| Crystal | Case | Functional | Remark | Result |
|---|---|---|---|---|
| MoCl5(ads) → MoCl4(ads) + Cl(ads) on Mo(110) at a H precoverage of 5.3 nm⁻² | slab cell with a surface area of 1.12 nm² | harmonic transition-state theory on RPBE//rev-vdW-DF2 | may be too fast, as any rise to the separated fragments isn't counted; further bonds break past the saddle | log10 of the reactive sticking probability at 300 °C, assuming no blocking by the layer 0.0 |
| dissociation of adsorbed BH2F into adsorbed BHF and H on Ru(0001) | - | harmonic transition-state theory on r²SCAN+rVV10//rev-vdW-DF2 | the same calculation in rev-vdW-DF2 missed its lab check on barriers; a reactant or product has no intact minimum | log10 of the reactive uptake coefficient per gas-surface collision at T = 300 °C 0.0 |
| N2H4* dissociation to NH2NH* + H* on CH2CHCH2/Rh(111) with 3.0 CH2CHCH2 species/nm² | 1.01 nm² cell | harmonic transition-state theory on optB88-vdW//rev-vdW-DF2 | the same calculation in rev-vdW-DF2 missed its lab check on clean surfaces' barriers; any barrier to entering the layer is left out | log10 of the reactive sticking probability at 300 °C, assuming no blocking by the layer -0.6 |
| the reaction C2H4* → CH2CH* + H* on Ir(111) precovered with 7.8 CH per nm² | 1.03 nm² cell | harmonic transition-state theory on rev-vdW-DF2 | this method missed its lab check on clean surfaces' barriers; any barrier to entering the layer is left out | log10 of the reactive sticking probability at 300 °C, assuming no blocking by the layer -0.2 |